{"compound": "Mg2ScSn", "space_group": "No. 123", "method": "hybrid DFT (HSE06)", "incompressibility [GPa]": 60}
{"compound": "KAgF2", "space_group": "P63/mmc", "method": "PET-MAD-S 1.6 (machine-learned potential)", "incompressibility [GPa]": 51}
{"compound": "K2SnH6", "space_group": "No. 164", "method": "PET-OMat-S+D3(BJ) (machine-learned potential)", "incompressibility [GPa]": 20}
{"compound": "SnGeSSe", "space_group": "No. 160", "method": "DFT (PBEsol)", "remark": "doubtful: it relaxed to a cell whose proportions differ from the given one's by over 8%", "incompressibility [GPa]": 50}
{"compound": "YIn2BiSeS3", "space_group": "No. 6", "method": "PET-OMAD-S (machine-learned potential)", "incompressibility [GPa]": 40}
{"compound": "Ga2B2As3Sb", "space_group": "No. 8", "method": "DFT (PBEsol)", "incompressibility [GPa]": 87}
{"compound": "In2PdClBr3", "space_group": "No. 38", "method": "DFT (PBEsol)", "incompressibility [GPa]": 15}
{"compound": "Ta3W6NbMo2", "space_group": "No. 71", "method": "PET-OMat-S (machine-learned potential)", "incompressibility [GPa]": 251}
{"compound": "MgIn2SeS2Te", "space_group": "No. 1", "method": "SevenNet-0 (machine-learned potential)", "incompressibility [GPa]": 26}
{"compound": "SiN3Cl", "space_group": "No. 11", "method": "DFT (PBEsol)", "incompressibility [GPa]": 6}
{"compound": "Cu2ZnZrSe4", "space_group": "No. 82", "method": "DFT (PBEsol)", "incompressibility [GPa]": 70}
{"compound": "In4BSb5", "space_group": "No. 44", "method": "PET-OMAD-S (machine-learned potential)", "incompressibility [GPa]": 47}
{"compound": "Nb2VMn3Al6", "space_group": "No. 44", "method": "DFT (PBEsol)", "incompressibility [GPa]": 175}
{"compound": "Cd4SSeTe2", "space_group": "No. 160", "method": "DFT (PBEsol)", "incompressibility [GPa]": 47}
{"compound": "Mg4NiZn3", "space_group": "No. 123", "method": "DFT (PBEsol)", "incompressibility [GPa]": 63}
{"compound": "Ba3PtAu2As3", "space_group": "No. 155", "method": "DFT (PBEsol)", "incompressibility [GPa]": 64}